## a-WO3 (4.1 OH nm⁻²), modelling the native oxide of tungsten, bearing the surface product of O-H* + MoOCl4 → O-MoOCl3* + HCl, H2 adsorbed, surface cell area 1.46 nm²
rev-vdW-DF2//r²SCAN+rVV10 results
remark: not checked against measurements; one patch of a glass that a learned potential made; the precursor's own reaction is doubtful; the reference surface relaxed to a lower form
molecular adsorption energy (negative if bound): -0.11 eV

## a-SiO2 slab with 4.1 surface OH per nm², TiI4 adsorbed on a full inhibitor layer of (dimethylamino)trimethylsilane (bound by SiMe3(NMe2) + H* → SiC3H9* + C2H7N; 2.8 per nm²), less one molecule per cell,, surface cell area 1.45 nm²
HSE06-D3(BJ)//r²SCAN+rVV10 results
remark: not checked against measurements; one patch of a glass that a learned potential made; the slab has a lower form
molecular adsorption energy (negative if bound): -0.82 eV

## pristine Ru(0001), hydridodimethylaluminium adsorbed, surface cell area 1.01 nm²
optB88-vdW//r²SCAN+rVV10 results
remark: not checked against measurements
molecular adsorption energy (negative if bound): -2.35 eV

## bare TiN(100), MoCl5 adsorbed on a full inhibitor layer of 1-octanethiol (bound by OctSH → C8H17S* + ½ H2; 5.6 per nm²), less one molecule per cell,, 1.78 nm² cell
optB88-vdW//r²SCAN+rVV10 results
remark: not checked against measurements; the adsorbed precursor is ionized, so this holds only at about one per cell; the reference layer relaxed to a lower form
molecular adsorption energy (negative if bound): -1.14 eV

## hydroxylated (0001) face of hexagonal wurtzite ZnO with OH in bridging positions at 5.6 groups per nm², tetrakis(dimethylamido)hafnium adsorbed on a full inhibitor layer of aniline (bound by aniline + OH* → C6H6N* + H2O; 4.9 per nm²), surface cell area 1.44 nm²
r²SCAN+rVV10 results
remark: not checked against measurements; the polar slab has an unscreened field
molecular adsorption energy (negative if bound): -0.69 eV

## amorphous HfO2 with 6.7 OH per nm², tris(cyclopentadienyl)lanthanum adsorbed on a full inhibitor layer of aniline (bound by aniline + OH* → C6H6N* + H2O; 4.2 per nm²), less one molecule per cell,, 1.19 nm² cell
optB88-vdW//r²SCAN+rVV10 results
remark: not checked against measurements; one patch of a glass that a learned potential made
molecular adsorption energy (negative if bound): -1.34 eV

## Si(100)-(2×1):H with one H per dimer atom, bis(tert-butylimido)bis(dimethylamido)molybdenum adsorbed, surface cell area 2.36 nm²
rev-vdW-DF2//r²SCAN+rVV10 results
remark: not checked against measurements
molecular adsorption energy (negative if bound): -0.63 eV

## pristine Cu(111), (1-ethyl-1,4-cyclohexadiene)(ethylbenzene)ruthenium adsorbed on a full inhibitor layer of butanethiol (bound by BuSH → C4H9S* + ½ H2; 6.1 per nm²), surface cell area 1.48 nm²
rev-vdW-DF2//r²SCAN+rVV10 results
remark: not checked against measurements
molecular adsorption energy (negative if bound): -0.56 eV